{"formula": "hexagonal FeTaSb", "sg": "P6_3mc", "case": "keeping the ZrFeSb lattice", "xc": "PBEsol+DMFT", "largest paramagnetic-state d-shell local moment at long times [μ_B]": 0.149, "maximum equal-time d-shell moment [μ_B]": 1.745}
{"formula": "Ni5MgAs", "sg": "P4/mmm", "xc": "PBEsol+DMFT", "largest paramagnetic-state d-shell local moment at long times [μ_B]": 0.178, "maximum equal-time d-shell moment [μ_B]": 0.967, "quasiparticle mass enhancement": 1.575}
{"formula": "Sc3Hf2TaRu6", "sg": "Cmmm", "xc": "PBEsol+DMFT", "largest paramagnetic-state d-shell local moment at long times [μ_B]": 0.037, "maximum equal-time d-shell moment [μ_B]": 1.449, "quasiparticle mass enhancement": 1.061}
{"formula": "hexagonal Mo3Ni2O8", "sg": "P6_3mc", "case": "(0001)-plane biaxial strain: -1%", "xc": "PBEsol+DMFT", "remark": "doubtful: a label or description may not fit the structure that was computed", "largest paramagnetic-state d-shell local moment at long times [μ_B]": 1.868, "maximum equal-time d-shell moment [μ_B]": 1.919}
{"formula": "orthorhombic SnNiPt3Pd3", "sg": "Amm2", "xc": "PBEsol+DMFT", "largest paramagnetic-state d-shell local moment at long times [μ_B]": 0.532, "maximum equal-time d-shell moment [μ_B]": 1.084, "quasiparticle mass enhancement": 1.331}
{"formula": "hexagonal Co6BPb2", "sg": "P-62m", "xc": "PBEsol+DMFT", "largest paramagnetic-state d-shell local moment at long times [μ_B]": 0.713, "maximum equal-time d-shell moment [μ_B]": 1.531, "quasiparticle mass enhancement": 2.200}
{"formula": "orthorhombic GaFe2AgTe4", "sg": "Aem2", "xc": "PBEsol+DMFT", "remark": "not the ground state", "largest paramagnetic-state d-shell local moment at long times [μ_B]": 2.719, "maximum equal-time d-shell moment [μ_B]": 2.861}
{"formula": "NiCuIr", "sg": "Imma", "case": "at 4.5 GPa", "xc": "PBEsol+DMFT", "largest paramagnetic-state d-shell local moment at long times [μ_B]": 0.188, "maximum equal-time d-shell moment [μ_B]": 1.019, "quasiparticle mass enhancement": 1.275}